We ran r2SCAN+rVV10 on the reaction W-O + HF → W-F + H-O of one molecule with one W-O bond in WO3 (amorphous) (one 1.94 Å bond taken as typical, in a 121° W–O–W linkage with 6 O on the attacked W and 2 W on the leaving-group O, on reaching the transition state) (remark: a learned potential made the glass; its cells are open ones, with large voids; the attacked bond doesn't fully break) and found that its imaginary wavenumber with the rest of the glass held still is 470 cm-1, its distance from the attacked W to the leaving O is 2.13 Å, its distance from the attacked W to the molecule's F is 2.14 Å, its distance from the molecule's F to the transferred H is 1.20 Å and its distance from the leaving O to the transferred H is 1.16 Å.
When the reaction As-Se + NH3 → As-NH2 + H-Se of one molecule with one As-Se bond in As2Se3 (amorphous) (one 2.5 Å bond taken as typical, in a 88° As–Se–As linkage with 3 Se on the attacked As and 2 As on the leaving-group Se, on reaching the transition state) is calculated with r2SCAN+rVV10 (remark: a learned potential made the glass; the attacked bond doesn't fully break), the imaginary wavenumber with the rest of the glass held still is 450 cm-1, the distance from the attacked As to the leaving Se is 3.10 Å, the distance from the attacked As to the molecule's N is 1.89 Å, the distance from the molecule's N to the transferred H is 1.59 Å and the distance from the leaving Se to the transferred H is 1.60 Å.
When the reaction Zn-O + H2O → Zn-OH + H-O of one molecule with one Zn-O bond in ZnSnO3 (amorphous) (at one 2 Å bond picked for a low transition state, with the attacked Zn bonded to 4 O, and the leaving O to 2 Zn and 1 Sn at angles of 97° and 125° to the bond, at the transition state) is calculated with r2SCAN+rVV10 (remark: a learned potential made the glass; other bonds change too), the imaginary wavenumber with the rest of the glass held still is 47 cm-1, the distance from the attacked Zn to the leaving O is 2.48 Å, the distance from the attacked Zn to the molecule's O is 2.07 Å, the distance from the molecule's O to the transferred H is 1.08 Å and the distance from the leaving O to the transferred H is 1.35 Å.
When the reaction In-O + H2 → In-H + H-O of one molecule with one In-O bond in InGaZnO4 (amorphous) (saddle point, typical In–O bond of 2.19 Å (attacked In: 6 O, leaving O: 4 In at 108°, 112°, 139° to the bond)) is calculated with r2SCAN+rVV10 (remark: a learned potential made the glass; other bonds change too; reducing the cations instead may be far more favourable), the imaginary wavenumber with the rest of the glass held still is 871 cm-1, the distance from the attacked In to the leaving O is 2.42 Å, the distance from the attacked In to the molecule's attacking H is 2.07 Å, the distance from the molecule's attacking H to the transferred H is 1.06 Å and the distance from the leaving O to the transferred H is 1.17 Å.
We ran r2SCAN+rVV10 on the reaction Si-C + CH3OH → Si-OCH3 + H-C of one molecule with one Si-C bond in a-SiBCN containing 8 at.% H (Si28B24N54C8H10 cell) (in the TS for one 1.93 Å bond picked for low TS energy, with 3 N and 1 C on the attacked Si and 2 B and 2 Si on the leaving C, whose other bonds make 95°, 112° and 129° with the reacting bond) (remark: the glass is a bond-switching model) and found that its imaginary wavenumber with the rest of the glass held still is 146 cm-1, its distance from the attacked Si to the leaving C is 2.48 Å, its distance from the attacked Si to the molecule's O is 1.73 Å, its distance from the molecule's O to the transferred H is 1.01 Å and its distance from the leaving C to the transferred H is 1.80 Å.
We ran r2SCAN+rVV10 on the reaction Ge-S + HCl → Ge-Cl + H-S of one molecule with one Ge-S bond in GeS2 (amorphous) (one 2.21 Å bond taken as typical, in a 98° Ge–S–Ge linkage with 4 S on the attacked Ge and 2 Ge on the leaving-group S, on reaching the transition state) (remark: a learned potential made the glass; leaves out any barrier to the bond's final parting) and found that its imaginary wavenumber with the rest of the glass held still is 357 cm-1, its distance from the attacked Ge to the leaving S is 2.36 Å, its distance from the attacked Ge to the molecule's Cl is 2.69 Å, its distance from the molecule's Cl to the transferred H is 1.82 Å and its distance from the leaving S to the transferred H is 1.45 Å.
We ran r2SCAN+rVV10 on the reaction Ge-Ge + HCl → Ge-Cl + H-Ge of one molecule with one Ge-Ge bond in GeSe (amorphous) (at one 2.6 Å bond picked for a low transition state, with the attacked Ge bonded to 3 Se and 1 Ge, and the leaving Ge to 2 Se and 1 Ge at angles of 92° and 93° to the bond, at the transition state) (remark: a learned potential made the glass; the highest of 2 saddles; the attacked bond doesn't fully break) and found that its imaginary wavenumber with the rest of the glass held still is 567 cm-1, its distance from the attacked Ge to the leaving Ge is 2.48 Å, its distance from the attacked Ge to the molecule's Cl is 3.55 Å, its distance from the molecule's Cl to the transferred H is 1.80 Å and its distance from the leaving Ge to the transferred H is 1.64 Å.
When the reaction Ti-O + H2 → Ti-H + H-O of one molecule with one Ti-O bond in SrTiO3 (amorphous) (at one 1.98 Å bond picked for a low transition state, with the attacked Ti bonded to 5 O, and the leaving O to 3 Ti and 1 Sr at angles of 96°, 107° and 156° to the bond, at the transition state) is calculated with r2SCAN+rVV10 (remark: a learned potential made the glass; other bonds change too; reducing the cations instead may be far more favourable; the attacked bond doesn't fully break), the imaginary wavenumber with the rest of the glass held still is 361 cm-1, the distance from the attacked Ti to the leaving O is 2.12 Å, the distance from the attacked Ti to the molecule's attacking H is 2.22 Å, the distance from the molecule's attacking H to the transferred H is 1.05 Å and the distance from the leaving O to the transferred H is 1.18 Å.
When the reaction Si-N + HCl → Si-Cl + H-N of one molecule with one Si-N bond in hydrogenated silicon-rich silicon nitride (SRN, a-SiN:H, H atomic fraction 13%) represented by Si52N56H16 (at one 1.76 Å bond picked for a low transition state, with the attacked Si bonded to 3 N and 1 Si, and the leaving N to 3 Si at angles of 106° and 117° to the bond, at the transition state) is calculated with r2SCAN+rVV10 (remark: the glass is a bond-switching model; the highest of 2 saddles; the attacked bond doesn't fully break), the imaginary wavenumber with the rest of the glass held still is 226 cm-1, the distance from the attacked Si to the leaving N is 1.80 Å, the distance from the attacked Si to the molecule's Cl is 3.50 Å, the distance from the molecule's Cl to the transferred H is 1.44 Å and the distance from the leaving N to the transferred H is 1.49 Å.
When the reaction Hf-O + NH3 → Hf-NH2 + H-O of one molecule with one Hf-O bond in Hf2Si2O5N2 (amorphous) (at one 2.24 Å bond picked for a low transition state, with the attacked Hf bonded to 6 O, and the leaving O to 1 Si and 2 Hf at angles of 98° and 142° to the bond, at the transition state) is calculated with r2SCAN+rVV10 (remark: a learned potential made the glass; other bonds change too), the imaginary wavenumber with the rest of the glass held still is 424 cm-1, the distance from the attacked Hf to the leaving O is 2.91 Å, the distance from the attacked Hf to the molecule's N is 2.64 Å, the distance from the molecule's N to the transferred H is 1.35 Å and the distance from the leaving O to the transferred H is 1.15 Å.